Computed values

Calculations on Cu4Si3 (space group P-4m2) with r2SCAN yield a volume of 13.6 Å³ per atom.

With r²SCAN+rVV10, we obtain for GeTeS4 (space group P1) a volume of 28.5 Å³ per atom.

With r²SCAN+U, we obtain for NbW3O8 (space group Pmmm) a volume of 11.8 Å³ per atom.

With r2SCAN, we obtain for Ti2VN3 (space group P2/c) a volume of 9.3 Å³ per atom.

Calculations on Rb3SmSb2 (space group Cmce) with r²SCAN+rVV10 yield a volume of 45.1 Å³ per atom.

With r²SCAN+rVV10, we obtain for AgC2Sb (space group P-1) a volume of 17.0 Å³ per atom.

Calculations on NiP2Se7 (space group C2/m) with r²SCAN+rVV10 yield a volume of 25.6 Å³ per atom.

Calculations on Ni2IrO5 (space group P-1) with r²SCAN+U yield a volume of 9.8 Å³ per atom.

Calculations on HfZr2C (space group P-31m) with r2SCAN yield a volume of 18.5 Å³ per atom.

With r2SCAN, we obtain for Hg2CuTi-type Ti2MnGa a volume of 15.4 Å³ per atom.

Calculations on TiSn2O4 (space group P42/mbc) with r2SCAN yield a volume of 15.4 Å³ per atom.

With HSE06+D3, we obtain for NiScAlS4 (space group Pnma) a volume of 18.6 Å³ per atom.

Calculations on BiScTe3 (space group C2/m) with r²SCAN+rVV10 yield a volume of 32.7 Å³ per atom.

Calculations on Ga3AlO3 (space group P-3) with r2SCAN yield a volume of 13.2 Å³ per atom.

Calculations on LaGeP2 (space group P1) with r²SCAN+rVV10 yield a volume of 22.4 Å³ per atom.

Calculations on ScRuMoO6 (space group Pc) with r2SCAN yield a volume of 11.2 Å³ per atom.

Calculations on NiAlTaO6 (space group P2/c) with r²SCAN+U yield a volume of 10.1 Å³ per atom.

Calculations on TaGa2Ge2 (space group P4mm) with r2SCAN yield a volume of 18.8 Å³ per atom.

Calculations on CsVF3 (space group P63/mmc) with HSE06 yield a volume of 19.1 Å³ per atom.

With r²SCAN+rVV10, we obtain for ZnBeSe2 (space group P-4m2) a volume of 19.7 Å³ per atom.

With r2SCAN, we obtain for BaIn2Ge2As2 (space group R-3m) a volume of 28.1 Å³ per atom.

Calculations on Ba2NiThO6 (space group C2/m) with r2SCAN yield a volume of 15.3 Å³ per atom.

Calculations on V3PdSb3 (space group Ama2) with r²SCAN+rVV10 yield a volume of 19.5 Å³ per atom.

Calculations on Al3Si (space group P2/c) with r2SCAN yield a volume of 17.4 Å³ per atom.